Computed values

α-quartz SiO2(0001) surface with a geminal silanol density of 9.7 nm⁻², ordered monolayer of the silanetriol C10H7F17O3Si (O-H* + R-Si(OH)3 → O-Si(OH)2R* + H2O, R = 1H,1H,2H,2H-perfluorodecyl), 2.44 molecules per nm², 1 per cell by r2SCAN+rVV10 on rev-vdW-DF2 geometries (remark: this kind of calculation missed its lab check; such changes were mostly too negative; the silanes aren't cross-linked) => change in work function on coating (the step in the vacuum level, with no band bending) 0.90 eV
bare wurtzite ZnO(10-10), ordered monolayer of the thiol C18H38S (R-SH → RS* + H*, R = octadecyl, H* on a surface anion), 4.47 molecules per nm², 3 per cell by BEEF-vdW on rev-vdW-DF2 geometries (remark: this kind of calculation missed its lab check; such changes were mostly too negative) => change in work function on coating (the step in the vacuum level, with no band bending) -0.50 eV
adsorbate-free Co(0001) surface, ordered monolayer of the carboxylic acid C3H6O2 (R-COOH → RCOO* + ½ H2, R = ethyl), 3.81 molecules per nm², 1 per cell by BEEF-vdW on rev-vdW-DF2 geometries (remark: this kind of calculation missed its lab check; such changes were mostly too negative) => change in work function on coating -1.26 eV
adsorbate-free Rh(111) surface, ordered monolayer of the phosphonic acid C12H27O3P (R-PO(OH)2 → RPO3H* + ½ H2, R = dodecyl), 4.02 molecules per nm², 1 per cell by BEEF-vdW on rev-vdW-DF2 geometries (remark: this kind of calculation missed its lab check; such changes were mostly too negative) => change in work function on coating -1.68 eV
adsorbate-free W(110) surface, ordered monolayer of the phosphonic acid C8H19O3P (R-PO(OH)2 → RPO3H* + ½ H2, R = octyl), 4.04 molecules per nm², 2 per cell by BEEF-vdW on rev-vdW-DF2 geometries (remark: this kind of calculation missed its lab check; such changes were mostly too negative) => change in work function on coating -2.80 eV
adsorbate-free Mo(110) surface, ordered monolayer of the carboxylic acid C13H10O2 (R-COOH → RCOO* + ½ H2, R = biphenyl-4-yl), 3.58 molecules per nm², 1 per cell by optB88-vdW on rev-vdW-DF2 geometries (remark: this kind of calculation missed its lab check; such changes were mostly too negative; noisy by about 0.05 eV; a carboxylate has bent over, and binds through its carbon too) => change in work function on coating -0.75 eV
TiO2 (anatase, (101) surface, no adsorbates), ordered monolayer of the sulfonic acid C8H18O3S (R-SO3H → RSO3* + H*, R = octyl, H* on a surface anion), 3.45 molecules per nm², 2 per cell by optB88-vdW on rev-vdW-DF2 geometries (remark: this kind of calculation missed its lab check; such changes were mostly too negative) => change in work function on coating (the step in the vacuum level, with no band bending) -0.84 eV
hydroxylated α-Al2O3(0001), with 15.3 bridging OH per nm², ordered monolayer of the silanetriol C12H12O3Si (O-H* + R-Si(OH)3 → O-Si(OH)2R* + H2O, R = biphenyl-4-yl), 5.11 molecules per nm², 2 per cell by r2SCAN+rVV10 on rev-vdW-DF2 geometries (remark: this kind of calculation missed its lab check; such changes were mostly too negative; the silanes aren't cross-linked) => change in work function on coating (the step in the vacuum level, with no band bending) 1.08 eV
adsorbate-free Cu(111) surface, ordered monolayer of the phosphonic acid C18H39O3P (R-PO(OH)2 → RPO3H* + ½ H2, R = octadecyl), 3.64 molecules per nm², 1 per cell by rev-vdW-DF2 (remark: this kind of calculation missed its lab check; such changes were mostly too negative) => change in work function on coating -0.94 eV
(111) face of Si with one Si–H bond per top-layer atom, ordered monolayer of the alkene C12H7F17 (Si-H* + R-CH=CH2 → Si-CH2CH2R*, R = 1H,1H,2H,2H-perfluorodecyl), 3.13 molecules per nm², 2 per cell by rev-vdW-DF2 (remark: this kind of calculation missed its lab check; such changes were mostly too negative) => change in work function on coating (the step in the vacuum level, with no band bending) 0.67 eV
bare Ta(110), ordered monolayer of the phosphonic acid C12H27O3P (R-PO(OH)2 → RPO3* + H2, R = dodecyl), 3.72 molecules per nm², 2 per cell by BEEF-vdW on rev-vdW-DF2 geometries (remark: this kind of calculation missed its lab check; such changes were mostly too negative) => change in work function on coating -2.33 eV
adsorbate-free Ru(0001) surface, ordered monolayer of the thiol C11H24OS (R-SH → RS* + ½ H2, R = 11-hydroxyundecyl), 4.54 molecules per nm², 2 per cell by BEEF-vdW on rev-vdW-DF2 geometries (remark: this kind of calculation missed its lab check; such changes were mostly too negative) => change in work function on coating -1.98 eV
clean monoclinic HfO2(001), ordered monolayer of the carboxylic acid C19H38O2 (R-COOH → RCOO* + H*, R = octadecyl, H* on a surface anion), 3.79 molecules per nm², 1 per cell by r2SCAN+rVV10 on rev-vdW-DF2 geometries (remark: this kind of calculation missed its lab check; such changes were mostly too negative; includes a rearrangement of the surface) => change in work function on coating (the step in the vacuum level, with no band bending) -1.83 eV
clean monoclinic WO3(001), ordered monolayer of the alcohol C18H38O (R-OH → RO* + H*, R = octadecyl, H* on a surface anion), 1.84 molecules per nm², 1 per cell by rev-vdW-DF2 (remark: this kind of calculation missed its lab check; such changes were mostly too negative; protons moved, so the layer isn't quite the equation's product) => change in work function on coating (the step in the vacuum level, with no band bending) -1.19 eV
clean monoclinic ZrO2(-111), ordered monolayer of the alcohol C12H26O (R-OH → RO* + H*, R = dodecyl, H* on a surface anion), 2.25 molecules per nm², 1 per cell by rev-vdW-DF2 (remark: this kind of calculation missed its lab check; such changes were mostly too negative) => change in work function on coating (the step in the vacuum level, with no band bending) -0.55 eV
β-Si3N4(0001) with 6.0 OH and 6.0 NH per nm², ordered monolayer of the silanetriol C18H40O3Si (O-H* + R-Si(OH)3 → O-Si(OH)2R* + H2O, R = octadecyl), 4 molecules per nm², 2 per cell by optB88-vdW on rev-vdW-DF2 geometries (remark: this kind of calculation missed its lab check; such changes were mostly too negative; the silanes aren't cross-linked) => change in work function on coating (the step in the vacuum level, with no band bending) -1.42 eV
adsorbate-free Pt(111) surface, ordered monolayer of the thiol C11H24S (R-SH → RS* + ½ H2, R = undecyl), 5 molecules per nm², 1 per cell by rev-vdW-DF2 (remark: this kind of calculation missed its lab check; such changes were mostly too negative) => change in work function on coating -2.39 eV